DFT-r2SCAN gives HfZr2TiN4 [Pmm2] ((001)-plane biaxial strain: +3%, cell clamped out of plane) an electronic DOS in a window of about ±0.2 eV centered on the Fermi energy of 0.378 states/eV per atom, an E_strained − E_unstrained of 37.10 meV per atom and an average in-plane stress (tensile positive) of 16.73 GPa. TPSS predicts that ZnRh2O4 [Fd-3m] (remark: doubtful: it includes the strain energy of another functional's geometry) has a ΔEf of -0.96 eV atom⁻¹.